Computed values

Crystal & Symmetry & Functional & Result \\
\hline
GaPd3La3 & C2/m & DFT (r2SCAN) & shortest Pd–Ga bond length 2.50 Å; NN Pd–Pd separation 2.93 Å; shortest La–Pd bond length 3.03 Å \\
ZnNd & Pm-3m & DFT (r2SCAN) & shortest Nd–Zn bond length 3.18 Å \\
Cu2Pd3Ti4 & C2/m & DFT (r2SCAN) & shortest Ti–Pd bond length 2.62 Å; shortest Ti–Cu bond length 2.71 Å \\
AuPt3Hf2 & P4mm & DFT (r2SCAN) & shortest Hf–Pt bond length 2.76 Å; NN Pt–Pt separation 2.78 Å; shortest Pt–Au bond length 2.80 Å \\
TlFeCrS3 & P21/m & DFT (r2SCAN) & shortest Fe–S bond length 2.26 Å; shortest Cr–S bond length 2.37 Å; shortest Tl–S bond length 3.11 Å \\
ReCsBr4 & Pbca & r2SCAN+rVV10 & NN Re–Re separation 2.24 Å; shortest Re–Br bond length 2.48 Å; shortest Cs–Br bond length 3.61 Å \\
Sr3Mn2AlO9 & P-3m1 & r2SCAN+U & shortest Mn–O bond length 1.88 Å; shortest Al–O bond length 1.91 Å; shortest Sr–O bond length 2.68 Å \\
CuAg2O2 & Immm & DFT (r2SCAN) & shortest Cu–O bond length 1.95 Å; shortest Ag–O bond length 2.24 Å \\
SnAlAu4Li2 & R-3m & DFT (r2SCAN) & shortest Au–Al bond length 2.59 Å; shortest Li–Au bond length 2.69 Å; shortest Au–Sn bond length 2.87 Å \\
GaRhRuV & P4mm & DFT (r2SCAN) & shortest V–Ru bond length 2.56 Å; shortest Rh–Ga bond length 2.59 Å \\
NaAuS & Ccce & DFT (r2SCAN) & shortest Au–S bond length 2.31 Å; shortest Na–S bond length 2.80 Å \\
Pt4Pd3Mo2 & C2/m & DFT (r2SCAN) & shortest Mo–Pd bond length 2.71 Å; shortest Pd–Pt bond length 2.71 Å; NN Pt–Pt separation 2.74 Å \\
LuZnSn2 & P4/nmm & DFT (r2SCAN) & shortest Zn–Sn bond length 2.79 Å; NN Sn–Sn separation 3.03 Å; shortest Lu–Sn bond length 3.10 Å \\
Au3AgHf2 & P4mm & DFT (r2SCAN) & shortest Ag–Au bond length 2.86 Å; shortest Hf–Au bond length 2.87 Å \\
TiWMoMn & F-43m & DFT (r2SCAN) & shortest Ti–Mn bond length 2.66 Å; shortest Ti–Mo bond length 2.66 Å; shortest W–Mo bond length 2.66 Å \\
C18H48GeSi4 & R3 & r2SCAN+rVV10 & shortest C–H bond length 1.09 Å; shortest Si–C bond length 1.88 Å; shortest Ge–C bond length 1.99 Å; NN Si–Si separation 2.36 Å \\
Y2OSe2 & Pnma & DFT (r2SCAN) & shortest Y–O bond length 2.23 Å; shortest Y–Se bond length 2.79 Å \\
CaGaO2Br & C2/m & DFT (r2SCAN) & shortest Ga–O bond length 1.87 Å; shortest Ca–O bond length 2.29 Å; shortest Ca–Br bond length 2.99 Å \\
IrCa3Si3 & Cmcm & DFT (r2SCAN) & shortest Ir–Si bond length 2.47 Å; NN Si–Si separation 2.52 Å; shortest Ca–Si bond length 2.99 Å \\
CdMgO2 & R3m & DFT (r2SCAN) & shortest Mg–O bond length 1.94 Å; shortest Cd–O bond length 2.17 Å \\
RaTe2 & I4/mcm & r2SCAN+rVV10 & NN Te–Te separation 2.79 Å; shortest Ra–Te bond length 3.67 Å \\
Be2(BO3)Br & R-3c & DFT (r2SCAN) & shortest B–O bond length 1.37 Å; shortest Be–O bond length 1.60 Å; shortest Be–Br bond length 2.31 Å \\
SrGe2F11 & Ima2 & DFT (r2SCAN) & shortest Ge–F bond length 1.72 Å; shortest Sr–F bond length 2.48 Å \\
BeSe & P6_3/mmc & DFT (r2SCAN) & shortest Be–Se bond length 2.46 Å \\